Calculated properties

InAs0.0625P0.9375/In0.6875Al0.3125As0.875P0.125, strained to GaSb (001) by HSE06 + spin-orbit coupling → electron barrier from the first layer into the second 0.006 eV, hole barrier from the first layer into the second -0.136 eV, calculated first layer's gap 0.901 eV, calculated second layer's gap 0.771 eV
K0.5Na0.5TaO3/KNbO3, strained to K0.5Na0.5TaO3 (001) by a dielectric-dependent hybrid + spin-orbit coupling (remark: this method failed a lab check: barrier for electrons) → electron barrier from the first layer into the second -0.802 eV
In0.25Al0.75As/In0.0625Al0.9375As0.4375Sb0.5625, strained to InP (110) by HSE06 + spin-orbit coupling → electron barrier from the first layer into the second 0.074 eV, hole barrier from the first layer into the second -0.442 eV, calculated first layer's gap 1.713 eV, calculated second layer's gap 1.344 eV
In0.9375Ga0.0625P/In0.5625Al0.4375As0.9375P0.0625, strained to InP (001) by HSE06 + spin-orbit coupling → electron barrier from the first layer into the second 0.159 eV, hole barrier from the first layer into the second -0.182 eV, calculated first layer's gap 1.365 eV, calculated second layer's gap 1.341 eV
Al0.5Ga0.5N/In0.0625Al0.9375N, strained to AlN (0001) by HSE06 + spin-orbit coupling → electron barrier from the first layer into the second 0.350 eV, calculated first layer's gap 4.367 eV, calculated second layer's gap 4.974 eV
AgTa0.25Nb0.75O3/SrSnO3, strained to AgTa0.25Nb0.75O3 (001) by a dielectric-dependent hybrid + spin-orbit coupling (remark: this method failed a lab check: barrier for electrons) → electron barrier from the first layer into the second 0.786 eV
CdTe/Hg0.625Cd0.375S0.0625Te0.9375, strained to CdTe (001) by HSE06 + spin-orbit coupling → electron barrier from the first layer into the second -0.810 eV, hole barrier from the first layer into the second -0.290 eV, calculated first layer's gap 1.266 eV, calculated second layer's gap 0.166 eV
MgSe/Hg0.25Mg0.75S0.5625Se0.4375, strained to InP (001) by HSE06 + spin-orbit coupling → electron barrier from the first layer into the second -0.810 eV, hole barrier from the first layer into the second -0.255 eV, calculated first layer's gap 3.524 eV, calculated second layer's gap 2.459 eV
Cd0.8125Mg0.1875S0.125Se0.875/CdSe0.9375Te0.0625, strained to ZnTe (110) by HSE06 + spin-orbit coupling → electron barrier from the first layer into the second -0.157 eV, hole barrier from the first layer into the second -0.302 eV, calculated first layer's gap 1.758 eV, calculated second layer's gap 1.298 eV
In0.4375Ga0.5625As/In0.3125Al0.6875As, strained to In0.625Al0.375P (110) by HSE06 + spin-orbit coupling → electron barrier from the first layer into the second 0.594 eV, hole barrier from the first layer into the second 0.400 eV, calculated first layer's gap 0.785 eV, calculated second layer's gap 1.778 eV
Al0.8125Ga0.1875P/AlAs0.375P0.625, strained to Al0.8125Ga0.1875P (110) by HSE06 + spin-orbit coupling → electron barrier from the first layer into the second -0.100 eV, hole barrier from the first layer into the second -0.246 eV, calculated first layer's gap 2.244 eV, calculated second layer's gap 1.897 eV
GaAs/Ge on Ge(110) by HSE06 + spin-orbit coupling (remark: this method failed a lab check: barrier for electrons) → electron barrier from the first layer into the second -0.008 eV; vs measured: the interface of Ge with GaAs: conduction band offset = 0.27 eV (GaAs's edge is the higher)
AlSb/In0.0625Ga0.9375Sb on GaSb(001) by HSE06 + spin-orbit coupling → electron barrier from the first layer into the second -0.490 eV, hole barrier from the first layer into the second -0.467 eV, calculated first layer's gap 1.456 eV, calculated second layer's gap 0.499 eV
Al0.9375Ga0.0625As0.8125P0.1875/In0.5Ga0.5P, strained to GaAs (001) by HSE06 + spin-orbit coupling → electron barrier from the first layer into the second 0.101 eV, hole barrier from the first layer into the second -0.117 eV, calculated first layer's gap 1.956 eV, calculated second layer's gap 1.940 eV
Ge/In0.0625Ga0.9375As0.6875P0.3125, strained to GaAs (110) by HSE06 + spin-orbit coupling (remark: this method failed a lab check: barrier for electrons) → electron barrier from the first layer into the second 0.064 eV
In0.8125Al0.1875P/In0.6875Ga0.3125P, strained to In0.8125Al0.1875P (110) by HSE06 + spin-orbit coupling → electron barrier from the first layer into the second -0.207 eV, hole barrier from the first layer into the second -0.145 eV, calculated first layer's gap 1.822 eV, calculated second layer's gap 1.470 eV